## BiSbS3 [P21/m, No. 11]
PBE+D3(BJ) results
average layer spacing d_avg: 9.105 Å